Simulation summary

Ba3Mn2HfO9 (space group P63/mmc)
functional: r2SCAN+U
avg. Bader vol. (Ba): 21.4 Å³
avg. Bader vol. (Mn): 6.7 Å³
avg. Bader vol. (Hf): 9.7 Å³
avg. Bader vol. (O): 12.4 Å³